[r2SCAN] cubic TaN(100) (space group Fm-3m), one face of the 15.4 Å slab cut with a step profile, in-plane cell lengths 3.11 and 6.22 Å, N lying 2.00 Å inward of that face's outermost atom (remark: in r2SCAN the structure is unstable, or nearly so, even before it's strained; may depend on the slab's thickness; r2SCAN probably overstates the clean faces' magnetism; the clean faces are a reconstruction, which may need heat to form; the slab has begun to turn into another phase): q_Bader = -1.65 e, shortest nitrogen-tantalum distance = 2 Å
[r2SCAN+rVV10] trigonal HfS₂(10-10) (space group P-3m1), 1T polytype, slab thickness 15.7 Å, stepped cleavage in a 3.63 Å × 11.75 Å cell, for the S lying 2.22 Å beneath the outermost atom (remark: may depend on the slab's thickness): q_Bader = -1.08 e, shortest sulfur-hafnium distance = 2.565 Å
[r2SCAN] orthorhombic HfO₂(010) (space group Pca2₁), polar orthorhombic structure, axes b < c < a, 20.1 Å slab, with a stepped cut in a cell of 5.24 × 10.10 Å, for the O atom 0.39 Å below the outermost atom: q_Bader = -1.24 e, shortest oxygen-hafnium distance = 1.956 Å
[r2SCAN] cubic ZrBaO₃(110) (space group Pm-3m), cubic perovskite, 17.8 Å slab, stepped surface, 5.95 × 8.41 Å surface cell, Zr atom 1.14 Å below the outermost atom: q_Bader = 2.51 e, shortest zirconium-oxygen distance = 1.92 Å